- amorphous Al2O3 with 7.2 OH per 100 Å² of surface, trichloro(propyl)silane adsorbed, simulation cell cross-section 1.11 nm²: r²SCAN+rVV10 (remark: includes a surface proton's move; one patch of a glass that a learned potential made; the slab has a lower form) shortest adsorbate–surface Si–O distance (Si of the adsorbate, O of the surface) 1.73 angstrom, shortest adsorbate–surface Cl–H distance (Cl of the adsorbate, H of the surface) 2.21 angstrom, percentage elongation of the most stretched Si-Cl bond of the adsorbate 16 %, Bader net charge of the adsorbate 0.02 e
- bare Cu(111), reaction [C2H4S]H* + RuO4 → [C2H4S]ORuO2(OH)* at a full inhibitor layer of ethanethiol (bound by EtSH → C2H5S* + ½ H2; 6.1 per nm²), 1.48 nm² cell, gas at 10 Pa: transition-state theory on r²SCAN+rVV10 (remark: not checked against measurements; each molecule is taken to wait as the bound ion; with estimated vibrations) lg of the reactive collision probability at the surface at 250 °C -4.6
- Hf in place of one W atom 3.1 Å below the Si-terminated tetragonal WSi2(112) surface: rev-vdW-DF2 (remark: this method missed its lab check on pure metals) Hf_W defect formation energy with chemical potentials from solid Hf and solid W 0.02 eV, energy of the impurity at this site relative to the same kind of site 5.1 Å deep (negative means more stable here) -0.26 eV
- beta-Ga2O3 in C2/m, Au on Ga's site, in its lowest form at each charge: r2SCAN (remark: not checked against measurements) E(+1/+2) - E_VBM 0.67 eV, pressure coefficient of ε(+2/+1) − E_V 11 meV/GPa, d(E_C − E_T)/dp, +2/+1 level 34 meV/GPa
- amorphous InGaZnO4, O atom (bonded to 1 In, 1 Ga and 2 Zn; 3.90 Å from the defect) at interstitial H (charge -1; as H on metal; nearest metals Zn at 1.7 Å, Zn at 1.8 Å, Ga at 3.0 Å, Ga at 3.0 Å and Zn at 3.2 Å): LAK on r²SCAN geometries (remark: such values missed their lab check; a learned potential made the glass; usually not the lowest form at this charge; the sign means little, as η is near 1) oxygen-17 quadrupolar coupling C_Q -1.45 MHz
- the gas-phase reaction PtMe2(tmeda) → PtMe(tmeda) + Me, tmeda: tetramethylethylenediamine: CCSD(T)//PBE0-D3(BJ) (remark: not checked against measurements) BDE at 298 K 317.2 kJ mol⁻¹
- Ru(CH2CHCH2)2 + O → Ru(CH2CHCH2)(CH2CCH2) + OH reaction with all species adsorbed on Ru(0001): rev-vdW-DF2 (remark: this method missed its lab check; the barrier may be far too high, as the path may not begin at the reactant's lowest pose) activation barrier from reactants adsorbed at infinite separation 1.90 eV
- vacancy-compensated Bi-doped Pca2₁ Hf0.5Zr0.5O2, Bi on 18.8% of cation sites and vacancies on 4.69% of O sites, zero external stress, one special quasi-random Hf13Zr13Bi6O61 cell, domain-wall-free switching with interchange of the spacer and polar layers: r²SCAN+rVV10 (remark: this method missed its lab check; includes an atom's hop to another site; real films switch at far lower fields) forward-switching intrinsic E_c, from the steepest gradient of the energy–polarization path 11.6 MV/cm, theoretical intrinsic coercivity from the steepest slope of the polarization-reversal path, backward 6.6 MV/cm
- InAl7N8 in Cm, Mo on Al's site, an ordered alloy, on the 4b site with 4 N neighbours at a mean 1.90 Å: r²SCAN with HSE06 band edges highest stable charge state 3 e, lowest thermodynamically stable charge state 0.00 e
- F on O's site in amorphous In-Ga-Zn oxide (In:Ga:Zn = 5:1:6), charge -1, as a fluoride ion, with two electrons trapped near it, with F bonded to Zn at 2.20 Å, In at 2.30 Å, In at 2.35 Å: r2SCAN (remark: a learned potential made the glass; in a larger cell the conduction band may take its electrons; the ion has left its site, so it's more like an interstitial near a neutral vacancy) harmonic frequency of the defect's highest localized mode with the host clamped 278 1/cm, Bader charge on that F atom -0.82 e
- the gas-phase dissociation SiMe2(SMe) → SiMe(SMe) + CH3: ωB97M-V//ωB97X-D3(BJ) (remark: not checked against measurements) energy required to break the bond at T = 0 K 2.05 eV
- gaseous TiI2, name: titanium diiodide: CCSD(T)//ωB97X-D3(BJ) vertical ionization potential 8.07 eV
- gaseous MoCl4I: ωB97X-D3(BJ) μ_tot 0.55 D
- gas-phase dissociation AlMe2(NiPr2) → AlMe2 + NiPr2: ωB97M-V//ωB97X-D3(BJ) (remark: not checked against measurements) energy required to break the bond at T = 0 K 4.08 eV
- electron-induced dipolar dissociation of gaseous Ru(CO)3(PF3) into Ru(CO)3⁺ and PF3⁻: r²SCAN-D4//ωB97X-D3(BJ) (remark: not checked against measurements) reaction threshold energy from thermochemistry at 0 K 9.62 eV
- the reaction cyclo[CH(CH3)CH2CH2CH2CH2]* → cyclo[C(CH3)CH2CH2CH2CH2]* + H* on Pt(111): rev-vdW-DF2 (remark: not checked against measurements) ΔE_rxn (species adsorbed separately) -0.03 eV
- H_i in a-In-Ga-Sn-O (In:Ga:Sn = 4:1:1), q = -1, hydroxyl with O–In = 2.19 Å and O–Sn = 2.19 Å, next O at 1.62 Å from H: r2SCAN (remark: a learned potential made the glass; this method's wavenumbers just missed their lab check) O-H stretching mode frequency (harmonic) 3081 1/cm, d(O–H) 0.996 angstrom, QTAIM charge of H 0.62 e
- MIM capacitor stack with an amorphous HfO2 dielectric and Pt(111) electrodes, IF1: r2SCAN (remark: one small model of the interface) metal gate/oxide interface bond density for Pt-Hf bonds 7.9 per nm², d_avg(Pt-Hf) across the electrode/oxide interface 3.04 angstrom, metal gate/oxide interface bond density for Pt-O bonds 5.9 per nm², d_avg(Pt-O) across the electrode/oxide interface 2.11 angstrom
- polar orthorhombic Hf0.25Zr0.75O2 (S.G. 29, Pca21), 6.25% O site vacancies, uncompensated, zero external stress, one Zr24Hf8O60 SQS supercell, one domain, index 1 for the long axis and 3 for the polar axis, pointing along P relative to fluorite: r²SCAN+rVV10 (remark: not checked against measurements) stiffness tensor element c44 86 GPa, stiffness tensor element c55 91 GPa, stiffness tensor element c66 127 GPa
- pseudomorphic V/Ru(0001): r²SCAN+rVV10 smaller principal misfit strain relative to its own bcc (110) plane (tensile positive) -9.4 %, ε_1 relative to its own bcc (110) (principal misfit strains ε_1 ≥ ε_2, tension positive) 11.0 %, lattice mismatch strain of the film against fcc (111) at the same volume per atom (positive if the film is stretched) 1.7 %
- gaseous SeH(NEtMe), name: (ethylmethylamido)hydridoselenium: ωB97M-V//ωB97X-D3(BJ) (remark: not checked against measurements; the ion is at best metastable) adiabatic ionization energy 7.60 eV
- crystalline silicon (Fd-3m) with 7.7×10²⁰ cm⁻³ of nitrogen impurities occupying 1.56% of the lattice sites, periodic doping, neutral charge state, lattice vectors held at pristine r2SCAN values, 3m symmetry at the dopant, SOC off: r2SCAN (remark: not checked against measurements; another form is close in energy, and other methods may prefer it) ΔE_VBM (doped − undoped, lowest sublevel, minority spin) -0.059 eV, spectral weight of the lowest-lying minority-spin level derived from the valence-band edge 61 %, shift of the second-lowest minority-spin VBM-derived level upon doping 0.006 eV, VBM spectral weight in the second lowest of its split levels (minority spin) 28 %
- gaseous RhF4, name: rhodium tetrafluoride: r²SCAN-D4//ωB97X-D3(BJ) (remark: not checked against measurements; a ground state's spin is unsure) adiabatic ionization energy 12.30 eV
- amorphous mixed oxide of indium, gallium and zinc in the atomic proportions 1:4:1, Ga atom (neighbours O at 1.86, 1.86, 1.86 and 2.02 Å; nearest metal Zn at 2.75 Å; 1.96 Å from the defect) at an O vacancy (charge +1; the missing O was bonded to 3 Ga and 1 Zn; nearest metals Ga at 1.7 Å, Ga at 2.0 Å, Ga at 2.4 Å, Zn at 2.6 Å and Ga at 3.6 Å): HSE06 on r²SCAN geometries (remark: a learned potential made the glass; this form is never the stable one in HSE06) l = 0 component of the spin population in the atom's PAW augmentation sphere 0.016 electrons, l = 1 projected spin population in the atom's PAW augmentation sphere 0.025 electrons, net spin of d character in the atom's projector augmented-wave sphere 0.011 electrons
- bare Mo(110) surface, Cl atom (bonded to H, and to Mo of the surface) of intact adsorbed HCl, adsorbate coverage of 0.89 per nm²: r²SCAN+rVV10 (remark: at best metastable, as a reacted form is lower) r(Cl-H) 1.29 angstrom, adsorbate–substrate bond distance d(Cl–Mo) 2.67 angstrom, height relative to the topmost heavy atom of the surface before adsorption 2.7 angstrom
- gas-phase oxidative-addition pathway from CuCl + SiH2Cl2 to CuH(SiHCl2)Cl: transition-state theory with Eckart tunneling on PBE0-D3(BJ)//ωB97X-D3(BJ) (remark: the same calculation in ωB97M-V missed its lab check on rates; part of the path wasn't followed, so the barrier may be higher; needs a change of spin, so may be far slower; may be far slower at low pressure; a path in another spin may be far faster) triplet-channel log₁₀[k_∞(100 °C)/(cm³ molecule⁻¹ s⁻¹)] -44.8, triplet-channel log₁₀[k_∞(200 °C)/(cm³ molecule⁻¹ s⁻¹)] -38.1, triplet-channel log₁₀[k_∞(300 °C)/(cm³ molecule⁻¹ s⁻¹)] -33.7, triplet-channel log₁₀[k_∞(400 °C)/(cm³ molecule⁻¹ s⁻¹)] -30.7
- Si(100)-(2×1), with one NH2 and one H on each dimer, and every NH2 on the same side of the row, recoil ejection of H from the surface, H knocked outward at 0° to the surface normal, no atom higher, 1 H-N bond to the substrate, 1.18 nm² supercell at 0 K: HSE06 on r²SCAN geometries (remark: the same calculation in r2SCAN missed its lab check on differences between elements' cohesive energies) energy required to fully detach neutral H without re-optimisation of any atomic positions 4.78 eV
- adlayer of hfac on Ir(211), 1.82 nm² cell, hfac: hexafluoroacetylacetonate: optB88-vdW//rev-vdW-DF2 (remark: not checked against measurements) E_form per adsorbate (average), coverage 0.5 nm⁻², gas-phase references H2O, CH4, HF and H2 7.41 eV, E_form per adsorbate (average), coverage 1.1 nm⁻², gas-phase references H2O, CH4, HF and H2 7.35 eV, E_form per adsorbate (average), coverage 1.6 nm⁻², gas-phase references H2O, CH4, HF and H2 7.46 eV, E_form per adsorbate (average), coverage 2.2 nm⁻², gas-phase references H2O, CH4, HF and H2 7.61 eV, E_form per adsorbate (average), coverage 2.7 nm⁻², gas-phase references H2O, CH4, HF and H2 7.92 eV
- gaseous Mo(CO)5(PH3)⁺, doublet, cation of: pentacarbonyl(phosphine)molybdenum: ωB97X-D3(BJ) E_ZPE 1.871 eV
- NiAl(110) surface carrying 13.0 adsorbed hydrogen atoms per nm², with no adsorbates beforehand, removal of one surface atom as AlH3(g), 0.92 nm^2 surface supercell: RPBE//r²SCAN+rVV10 (remark: not checked against measurements; an upper bound) removal energy at the easiest site found, with any ligands taken from the surface 2.33 eV
- the gas-phase reaction Ta(nBu)Cl4 → TaHCl4 + C4H8, C4H8: 1-butene: ωB97M-V//PBE0-D3(BJ) (remark: not checked against measurements; the saddle lies below the separated products) enthalpy of activation at 298 K (one step) 83.2 kJ mol⁻¹, G_TS − G_reactants at 298 K and 1 bar, single step 87 kJ mol⁻¹, G_TS − G_reactants at 500 K and 1 bar, single step 88 kJ mol⁻¹, G_TS − G_reactants at 700 K and 1 bar, single step 89 kJ mol⁻¹
- CuAu-ordered Ga0.5Al0.5As, Ti-on-Ga substitution (Ti_{Ga}), atomically ordered alloy: r2SCAN (remark: the spin is unsure) N_unpaired (q = +1) 0.0, N_unpaired (q = 0) 1, N_unpaired (q = -1) 2, Ti local moment for q = 0 (PAW sphere) 0.86 Bohr magnetons, Ti local moment for q = -1 (PAW sphere) 1.46 Bohr magnetons